hydroxylated m-HfO2(-111) (2.3 terminal + 2.3 bridging OH nm⁻²), recoil ejection of Hf from the surface, Hf recoil perpendicular to and away from the surface, site 2.28 Å below the outermost atom, 6 Hf–O surface bonds, cell area 1.31 nm², 0 K
functional: r²SCAN molecular dynamics
remark: not checked against measurements; it probably comes clear as an ion, and the cost of making it neutral is counted; may be off, as the trajectory didn't conserve energy well
outward kinetic energy left to the HfO2(OH) once it has escaped (estimated after a recoil of 22.24 eV): 0.58 eV